DFT results

Co2FeZn [P4/mmm, tetragonal] was studied in HSE06 (remark: doubtful: it relaxed to a cell whose proportions differ from the given one's by over 8%), where its average volume per atom equals 12.4 Å³ per atom.